Calculations on an O atom (bonded to 1 In and 3 Ga; 3.47 Å from the defect) at interstitial H (charge +1; as a hydroxyl; nearest metals Ga at 2.4 Å, In at 2.6 Å, In at 2.7 Å, Zn at 2.8 Å and In at 3.0 Å) in a-In–Ga–Zn–O with cation ratio In:Ga:Zn = 3:1:1 with HSE06 on r2SCAN geometries (remark: such values missed their lab check; a learned potential made the glass) yield a quadrupole coupling C_Q of ¹⁷O of -2.93 MHz.

With r2SCAN, we obtain for Be on Ga's site next to a vacancy of O in beta-Ga2O3 in C2/m (charge -1, on the O site with 3 Ga at 1.84 to 1.94 Å and the Ga site with 6 O at 1.94 to 2.07 Å, atom: O with 1 Be at 1.61 Å and 3 Ga at 1.88 to 2.14 Å, 1.6 Å from the defect) (remark: the vacancy's electrons may be shared out unevenly) a Bader charge of O (ground state) of -1.44 e and a change in the Bader charge of O (from the perfect crystal) of -0.13 e.

Calculations on a nearest-neighbor C$_\text{O}$–Sc$_\text{Hf}$ pair in ferroelectric orthorhombic HfO$_2$ (charge 0, spin 1/2, on the O site with 3 Hf at a mean 2.10 Å, about C1 symmetry, nucleus: Sc with 6 O at 2.05 to 2.31 Å and 1 C at 2.21 Å, part of the defect, 2.21 Å from the atom with the most spin) with r2SCAN on HSE06 geometries (remark: this charge is never the stable one; the electron may be partly the host's own) yield a net spin on the atom (in its Voronoi cell) of 0.013 electrons.

With optB88-vdW//rev-vdW-DF2, we obtain for NH* on Rh(100) (1.16 nm² cell) (remark: lies above a mixture of thinner and denser layers in rev-vdW-DF2) a mean formation energy per adsorbate (8.6 per nm², against NH3(g) and H2(g)) of 0.02 eV.

With r2SCAN+rVV10//rev-vdW-DF2, we obtain for the elementary step SiHCl$_3$* → SiHCl$_2$* + Cl* on the Co/Si-terminated CoSi(100) surface precovered by 3.2 Me-amd nm⁻² (1.56 nm² cell, Me-amd: N,N'-dimethylacetamidinate) (remark: not checked against measurements; the layer rearranges into a lower form than its reference; the layer has a lower arrangement that the search missed; the slab's lower magnetic state isn't used) a reaction energy (each species adsorbed separately) of -0.77 eV.

With HISS, we obtain for a Mg$_\text{Cu}$ center in Cu$_2$O in Pn$\bar{3}$m (net spin 1 μB at charge 0 and 0 μB at charge -1, in a metastable form at charge -1) (remark: it has rearranged away from the named sites; one vibration describes it poorly; such barriers missed their lab check, and real ones can be far lower) a classical capture barrier from the configuration-coordinate curves (electron capture at charge 0) of 0.09 eV.

With ωB97X-D3(BJ), we obtain for the gas-phase protolysis Pt(CH3)(cod)Cl + HCl → Pt(cod)Cl2 + CH4 (cod: 1,5-cyclooctadiene) a reaction entropy at 298 K and 1 bar of -14.6 J/(mol K) and a zero-point contribution to the reaction enthalpy of 7.7 kJ/mol.

Calculations on a Te$_\text{O}$ center in baddeleyite (ZrO$_2$) (charge -1, spin 1/2, on the O site with 3 Zr at a mean 2.09 Å, about C1 symmetry, nucleus: Zr with 6 O at 2.11 to 2.26 Å and 1 Te at 2.60 Å, with the most spin) with HSE06 (remark: hardly checked against measurements for such a metal; much of the isotropic part may be the PAW potential's error; the isotropic part is numerically unsure by about 3 MHz; the orbital term is left out, and may be large; the isotropic part lacks core polarization) yield an isotropic ⁹¹Zr hyperfine coupling a of 58.4 MHz.

With r2SCAN, we obtain for AlN (P63mc) at a doping level of 1.3×10²¹ cm⁻³ (2.78% substitution of N by Se) (periodic array of neutral dopants, at the undoped r2SCAN lattice, site symmetry m, no spin-orbit coupling) (remark: not checked against measurements) a band velocity relative to the undoped band's (corrected for the array's band folding, conduction band, at the level that one electron per dopant would reach) of 0.93, a spectral weight kept by the unfolded band (conduction band, at the level that one electron per dopant would reach) of 76 %, a share of the band on Se (conduction band, at the level that one electron per dopant would reach) of 1.6 % and a share of the band on the replaced atom before doping (conduction band, at the level that one electron per dopant would reach) of 1.0 %.

With LAK with a full core hole on r2SCAN geometries, we obtain for an O atom (of a hydroxyl; neighbours Zn at 1.98 Å (which has 4 O), Zn at 2.00 Å (4 O), Zn at 2.09 Å (4 O); H at 1.022 Å; 1.02 Å from the defect) at interstitial H (charge +1; as a hydroxyl; nearest metals Zn at 2.3 Å, Zn at 2.3 Å, Zn at 2.7 Å, Zn at 2.7 Å and Ga at 2.8 Å) in a-In–Ga–Zn–O with cation ratio In:Ga:Zn = 2:1:3 (1 eV broadening, energy scale calibrated to ZnO's measured peak) (remark: such values missed their lab check; a learned potential made the glass) an onset of the O K-edge absorption (where the cross-section reaches 0.25 Mb) of 533.27 eV, a centroid of the O K-edge absorption (over 528 to 548 eV) of 539.86 eV, a peak energy of the O K-edge absorption (1st of 2 peaks) of 536.4 eV and a peak energy of the O K-edge absorption (2nd of 2 peaks) of 540.9 eV.

Calculations on gaseous ZnMe(NHMe) (name: methyl(methylamido)zinc) with binary-encounter-Bethe (BEB) theory on G0W0 levels//ωB97X-D3(BJ) (remark: not checked against measurements) yield an electron-impact ionization rate coefficient (Maxwellian electrons, kT = 2 eV) of 4.4e-16 m³/s, an electron-impact ionization rate coefficient (Maxwellian electrons, kT = 3 eV) of 2.9e-15 m³/s, an electron-impact ionization rate coefficient (Maxwellian electrons, kT = 5 eV) of 1.7e-14 m³/s and an electron-impact ionization rate coefficient (Maxwellian electrons, kT = 10 eV) of 8.3e-14 m³/s.

Calculations on an O atom (neighbours Zn at 1.83 Å (which has 3 O), Zn at 1.89 Å (4 O), Zn at 2.00 Å (4 O); 2.74 Å from the defect) at an O vacancy (charge +1; the missing O was bonded to 2 In and 2 Zn; nearest metals Zn at 2.1 Å, In at 2.1 Å, Zn at 2.2 Å, In at 2.3 Å and Ga at 3.7 Å) in a-In–Ga–Zn–O with cation ratio In:Ga:Zn = 5:1:6 with r2SCAN (remark: not checked against measurements; a learned potential made the glass; the structure isn't a minimum in HSE06; it may ionize in a larger cell; this form is never the stable one in HSE06) yield an isotropic ¹⁷O hyperfine coupling of -47.0 MHz, a principal ¹⁷O hyperfine value (smallest in size) of -40.9 MHz, a principal ¹⁷O hyperfine value (middle in size) of -41.3 MHz and a principal ¹⁷O hyperfine value (largest in size) of -58.9 MHz.

Calculations on SiMe4 adsorbed on a free monolayer of WS2 (coverage 0.72 per nm², intact) with rev-vdW-DF2//r2SCAN+rVV10 (remark: not checked against measurements) yield an adsorption energy (negative if bound) of -0.34 eV.

Calculations on an H atom (neighbours Ga at 1.77 Å (which has 3 O), In at 1.86 Å (5 O); nearest O at 2.51 and 2.54 Å) at an O vacancy holding one H (charge -1; as H on metal; the missing O was bonded to 1 In and 2 Ga; nearest metals Ga at 1.3 Å, Ga at 2.0 Å, In at 2.2 Å, Ga at 3.5 Å and Ga at 3.6 Å) in amorphous indium-gallium oxide (1:5 In:Ga) with LAK on r2SCAN geometries (remark: such values missed their lab check, which had only other elements; a learned potential made the glass; metals trap two of the electrons, and in HSE06 such forms are almost never as stable as charge +1) yield a quadrupole coupling C_Q of ²H of 0.056 MHz and a field-gradient asymmetry η of 0.39.

Calculations on H$_2$O$_2$-induced Ge–Ge bond oxidation in a GeH(GeH$_3$)$_2$-GeH$_3$ cluster modeling elemental Ge under aqueous conditions (3 further explicit waters, etchant at 1 mol/L, one-step oxidation) with PBE0-D3(BJ)/SMD//B3LYP-D4 (remark: this method missed its lab check; another saddle is lower in this method; ωB97M-V's barriers for Ge and SiGe are far above those from measured etch rates) yield a Gibbs energy barrier at 25 °C (largest rise from the reactants or any minimum reached first) of 167.7 kJ/mol and a log10 of the Eyring rate per bond in s⁻¹ (25 °C, 1 mol/L of etchant) of -16.6.

Calculations on Ru$_2$Al$_3$ in I4/mmm (Os2Al3-type structure, in shear on (010) along [100], other stresses relaxed) with r2SCAN yield a lowest phonon frequency (over a small supercell's wavevectors without the translations, negative if imaginary, at 17.5% shear strain) of 2.42 THz and a lowest phonon frequency (over a small supercell's wavevectors without the translations, negative if imaginary, at 21% shear strain) of 1.47 THz.

Calculations on the reaction Si3H8* → SiH3SiH2SiH2* + H* on Si-terminated MnP-type RhSi(011) (axes b < a < c) precovered with 4.4 PF3 per nm² (1.58 nm² cell) with harmonic transition-state theory on RPBE//rev-vdW-DF2 (remark: the saddle has no imaginary mode on a rigid slab) yield a log10 of the backward rate constant in s⁻¹ (300 °C, per site at unit coverages) of 10.0.

Calculations on a surface O atom (bonded to Ga, and to Si of the adsorbate; 0.4 Å below the adsorbate-free surface's top heavy atom; one of 2 alike) beside the adsorbed product of the step O-H* + O-SiCl3* → (O)2SiCl2* + HCl (earlier: SiCl4 binds at O-H and loses Cl as HCl) on amorphous InGaZnO$_4$ surface at a coverage of 6.9 OH per nm² (coverage 0.86 per nm²) with r2SCAN on r2SCAN+rVV10 geometries (remark: one small patch, and a learned potential made the glass; the surface is metastable, as it has a lower form; the product may have lower forms) yield a Bader charge of O (ground state) of -1.48 e, a Bader charge of O (with the core hole, counting its charge) of -0.84 e and a range of the initial-state O 1s shifts over the like atoms (highest less lowest) of 0.11 eV.

Calculations on a Si atom (bonded to 3 H and Cl) of gaseous chlorosilane (SiH3Cl) (isolated molecule) with CCSD(T) with a fixed core hole on r2SCAN+rVV10 geometries yield a core-level Si 2p3/2 binding-energy shift (relative to Si bonded to 4 H in gaseous SiH4) of 0.91 eV.

Calculations on a Ga atom (neighbours O at 1.83, 1.84, 1.89 and 1.91 Å; nearest metal Zn at 3.09 Å; 4.34 Å from the defect) at an O vacancy with one H 2.1 Å away (charge 0; as H on metal; the missing O was bonded to 1 Ga and 3 Zn; the metals nearest to the vacant site are Ga at 1.7 Å, Zn at 2.1 Å, Zn at 2.4 Å, Zn at 2.4 Å and Zn at 3.3 Å) in amorphous gallium-zinc oxide (1:2 Ga:Zn) with r2SCAN (remark: a learned potential made the glass; it may ionize in a larger cell; this form is never the stable one in HSE06) yield a net s spin on the atom (in its PAW sphere) of 0.007 electrons, a net p spin on the atom (in its PAW sphere) of 0.004 electrons and a net d spin on the atom (in its PAW sphere) of 0.001 electrons.

With harmonic transition-state theory on rev-vdW-DF2, we obtain for the reaction Si3H8* → SiH3SiH2* + SiH3* on Si-terminated CoSi2(111) precovered with 9.0 Cl per nm² (1.12 nm² cell) (remark: this method missed its lab check on clean surfaces' barriers; the surface itself rearranges; may include a further rebuilding of the surface; only an estimate, as no saddle converged) a log10 of the forward rate constant in s⁻¹ (200 °C) of -14.9, a log10 of the forward rate constant in s⁻¹ (300 °C) of -9.9, a log10 of the forward rate constant in s⁻¹ (400 °C) of -6.3 and a log10 of the reaction probability per collision from the gas (300 °C, if the layer doesn't block it) of -23.2.

With r2SCAN+rVV10 + transition-state theory with a kT/h prefactor, we obtain for a Si dangling bond (backed by two Si and one O) near the interface of HfO2 on Si(001) (0.4 Å into the Si from interface 1, the upper (001) face of Si against HfO2, total charge 0, reaction: Si-H + HF → Si-F + H2) (remark: one path at one site in one model; not checked against measurements) a log10 of the zero-point-corrected forward rate per second (at 125 °C) of 6.2, a log10 of the zero-point-corrected forward rate per second (at 400 °C) of 9.2, a log10 of the zero-point-corrected reverse rate per second (at 125 °C) of -8.2 and a log10 of the zero-point-corrected reverse rate per second (at 400 °C) of 0.7.

Calculations on the etch step (*Ge)2GeF2 + Br(g) → (*Ge)GeBrF2 + *Ge• (Br• breaking the Ge-Ge back bond; once the site has reacted with 1 F2) on Ge(111) with one F bonded to every outermost Ge atom (1.25 nm² cell) with r2SCAN+rVV10 (remark: this method missed its lab check on barriers; an adsorbed atom starts beneath the surface; no saddle was found; semilocal DFT tends to lower or remove radicals' barriers) yield an activation barrier (from the start of the path) of 0.00 eV.

With PBE0-D4//rev-vdW-DF2, we obtain for gaseous Bi2(Et)4 in the saturated vapor over solid Bi2(Et)4 (molecular crystal, space group P21/c, 2 formula units per primitive cell) (remark: the same calculation in rev-vdW-DF2 missed its lab check on differences between like compounds; melting and decomposition are ignored; this method overstates metal-organics' vapor pressures, on average over tenfold) a mole fraction (at the temperature where the vapor pressure is 1 Torr) of 1.

With TASK, we obtain for O interstitial near the amorphous HfO$_2$/amorphous InGaZnO$_4$ interface (3.2 Å into the amorphous HfO2 from interface 2, bonded to 1 Hf + 1 O at charge +2, bonded to 1 Ga + 2 In + 1 Zn at charge -2) (remark: one site in one model; a metastable level in HSE06; the defect moves or rebonds away from this site; its depth differs with its charge; the same calculation in HSE06 missed its lab check) a transition level above valence band of amorphous InGaZnO4 (0/-1) of 1.64 eV.

Calculations on a Ga atom (with a share of the trapped electrons; neighbours O at 1.84, 1.89 and 1.90 Å; nearest metal Ga at 2.50 Å; 1.58 Å from the defect) at an O vacancy with one H 2.2 Å away (charge -1; as H on metal; the missing O was bonded to 3 Ga; the metals nearest to the vacant site are Ga at 1.6 Å, Ga at 1.6 Å, Ga at 2.5 Å, Ga at 3.2 Å and Ga at 3.3 Å) in a-In–Ga–Zn–O with cation ratio In:Ga:Zn = 1:3:2 with HSE06 ΔSCF on r2SCAN geometries (remark: not checked against measurements; a learned potential made the glass; metals trap two of the electrons, and in HSE06 such forms are almost never as stable as charge +1; without the cell's charged background, about 0.2 eV higher per unit of positive charge) yield a core-level Ga 2p binding-energy shift (relative to its element's mean in the defect-free film) of -0.43 eV.

Calculations on a nearest-neighbor Pt$_\text{Si}$–Sn$_\text{Si}$ pair in diamond cubic Si in Fd$\bar{3}$m (charge -1, spin 1/2, about C1 symmetry, nucleus: Si with 4 Si at 2.36 to 2.37 Å, 3.83 Å from the atom with the most spin, mean of 2 alike) with HSE06 (remark: sensitive to the k-mesh; rough, as it's sensitive to the k-mesh; the isotropic part lacks core polarization) yield an isotropic ²⁹Si hyperfine coupling a of -34.2 MHz and an axial ²⁹Si hyperfine coupling b (A∥ = a + 2b) of -3.64 MHz.

Calculations on a Mo$_\text{Zn}$ center in ordered Mg$_{0.5}$Zn$_{0.5}$O in Pmc2$_1$ (an ordered alloy) with G0W0 from r2SCAN + r2SCAN relaxation energies (remark: less sure for a partly filled d or f shell; an unsure finite-size correction; the host's gap may be too narrow; not converged with the cell's size; not checked against measurements) yield a transition level above valence band (+4/+3) of 0.58 eV.

With PBEsol ΔSCF on r2SCAN geometries, we obtain for an N atom (bonded to 5 Ti at 2.06 to 2.10 Å; 2.2 Å from the defect's centre; 4.3 Å into the electrode from the electrode's outer plane) at a Ti vacancy (4.3 Å into the electrode from the electrode's outer plane) in a stack of TiN(001)/m-ZrO$_2$(010)/TiN(001) stack with 5.5 extra O atoms per nm² (remark: atoms' shifts narrowly missed their lab check; one small model of the interface) a core-level N 1s binding energy (from the Fermi level, calibrated to one measured line) of 396.77 eV, a core-level N 1s binding-energy shift (relative to the mean line inside the electrode without the defect) of -0.63 eV, an initial-state part of the N 1s shift (relative to the mean line inside the electrode without the defect) of -0.58 eV and a final-state (screening) part of the N 1s shift (relative to the mean line inside the electrode without the defect) of -0.05 eV.

With harmonic transition-state theory on RPBE//rev-vdW-DF2, we obtain for the reaction AlH3(N(CH3)3)* → AlH2(N(CH3)3)* + H* on Al-terminated γ-TiAl(110) precovered with 8.8 Cl per nm² (1.37 nm² cell) (remark: the layer has a lower arrangement that the search missed; the surface itself rearranges; counts from the reactant's rearranged layer; the search may have missed a lower arrangement of the layer; may include a further rebuilding of the surface; the layer is metastable; no saddle, as the path falls straight to the products; may be too fast, as any rise to the separated fragments isn't counted) a log10 of the reaction probability per collision from the gas (300 °C, if the layer doesn't block it) of -4.7.

Calculations on a surface Mg atom (bonded to 5 O, and to O of the adsorbate; 0.1 Å above the adsorbate-free surface's top heavy atom; one of 4 alike) beside intact adsorbed Ti(OiPr)4 on clean MgO(100) (coverage 0.57 per nm²) with PBEsol ΔSCF on r2SCAN+rVV10 geometries (remark: its lab check passed, but had no case like this) yield a core-level Mg 2p3/2 binding-energy shift (relative to the substrate's own line) of 0.59 eV.

With r2SCAN, we obtain for a Ga atom (bonded to 5 O; 3.99 Å from the defect) at an O vacancy holding one H (charge +1; as H on metal; the missing O was bonded to 2 In and 1 Ga; nearest metals Ga at 1.9 Å, In at 2.3 Å, In at 2.3 Å, Zn at 3.0 Å and In at 3.7 Å) in a-In–Ga–Zn–O with cation ratio In:Ga:Zn = 1:2:1 (remark: such values missed their lab check; a learned potential made the glass) a quadrupole coupling C_Q of ⁷¹Ga of -18.4 MHz and a field-gradient asymmetry η of 0.30.